Task: estimate the PET-OMat-S (machine-learned potential) result for the cesium potassium zinc phosphide CsKZn2P2 (space group P-3m1, #164).
Answer: atomic volume 27 Å³ per atom

Task: estimate the DFT-PBEsol result for MnCu2SiS3Se (space group Cm, #8).
Answer: min. optical phonon freq. at Γ (imag. as negative) 58.93 1/cm

Task: estimate the GW (G0W0@HSE06) result for AlGa4BAs6 (space group P3m1, #156).
Answer: calculated E_g (direct) 0.924 eV

Task: estimate the DFT-PBEsol result for ZrAu4 intermetallic (space group I4/m, #87) (+2% biaxial strain in the (001) plane, other dimensions held).
Answer: calculated electronic band gap 0.0 eV

Task: estimate the DFT-r2SCAN result for the magnesium vanadium oxide MgV2O5 (space group Cmcm, #63).
Answer: atomic volume 13 Å³ per atom

Task: estimate the DFT-PBEsol result for CdSn3Se4 (space group R-3m) (R3m order with 12% unlike pairs).
Answer: calculated electronic band gap 0.0 eV

Task: estimate the r2SCAN-L result for HfPd8 (space group I4/mmm) (+3% uniaxial strain along [001]).
Answer: calculated electronic band gap 0.0 eV

Q: What does DFT-PBEsol give for the niobium vanadium fluoride NbVF6 (space group I4/mmm, #139) (-1% biaxial strain in the (110) plane)?
A: The atomic volume is 16 Å³ per atom.

Task: estimate the DFT-PBEsol result for the hafnium indium oxide Hf2InO (space group P63/mmc, #194).
Answer: formation energy from the elements -1.3 eV/atom

Task: estimate the SevenNet-l3i5 (machine-learned potential) result for CuSrTeO6 (space group P-31m, #162).
Answer: polycrystalline shear modulus in the Voigt-Reuss-Hill approximation 20.36 GPa, E_Hill 54.77 GPa, highest Γ-point phonon frequency of the simulation cell 599.7 1/cm, energy difference ΔE with respect to the P312 ordered configuration 222.7 meV atom⁻¹, Hill-averaged Poisson ratio 0.345 and aggregate compressional wave velocity V_P 4.244 km/s

Task: estimate the DFT-r2SCAN result for BaSnV2O8 (space group P-3m1).
Answer: K_0 70 GPa

Q: What does DFT-r2SCAN give for Ti3Co2Cu intermetallic (space group P4/mmm, #123) (+1.5% shear strain between [001] and [100])?
A: The mean nearest-neighbour (NN) spacing is 2.557 angstrom, the minimum first-shell coordination distance d_min of Co is 2.540 angstrom and the longest Co bond length in the first coordination shell is 2.582 angstrom.

Q: What does DFT-PBEsol give for Ba2SiSSe3 (space group P21/m, #11)?
A: The atomic volume is 29 Å³ per atom.

Task: estimate the DFT-r2SCAN result for the hafnium zirconium lead oxide Hf2ZrPbO8 (space group P-42m, #111).
Answer: electron effective mass 0.91 m0

Task: estimate the DFT-PBEsol result for the vanadium iron oxide V4FeO4 (space group I4/m, #87) (remark: doubtful).
Answer: formation energy from the elements -1.4 eV/atom

Q: What does PBEsol+DMFT give for Cr8Pt intermetallic (space group I4/mmm, #139)?
A: The calculated electronic band gap is 0.0 eV.

Task: estimate the DFT-PBEsol result for YMn2GeSi (space group I4mm).
Answer: net spin moment 0.7 μB per atom

Task: estimate the DFT (LDA) result for AuS (space group Fm-3m).
Answer: K_0 143 GPa

Q: What does WC give for MnFe2Al3 intermetallic (space group Cmmm, #65)?
A: The atomic volume is 12 Å³ per atom.

Q: What does DFT-PBEsol give for Ga2In2NSb3 (space group P4mm, #99) (remark: doubtful: the cells may differ in a second way, such as a distortion that only some of them made, so their differences needn't come from the stated change)?
A: The electronic density of states near the Fermi level (within about 0.2 eV) is 0.497 states/eV per atom.

Task: estimate the mBEEF result for the strontium rhenium rhodium oxide Sr2ReRhO6 (space group R-3, #148).
Answer: electronic density of states near the Fermi level (within about 0.2 eV) 0.261 states/eV per atom, near-E_F spin polarization 88.23 % and max. atomic spin moment m_s 1.377 μ_B

Q: What does optPBE-vdW give for the iron aluminum germanide Fe6AlGe (space group P-6m2, #187) (spins alternating (0001) planes)?
A: The net spin moment is 0.0 μB per atom.

Task: estimate the DFT-PBEsol result for WAu3 (space group Pmmn).
Answer: Debye temperature from elastic wave velocities 222.1 K

Task: estimate the DFT-PBEsol result for ScPb2O3F (space group P4/nmm, #129).
Answer: atomic volume 15 Å³ per atom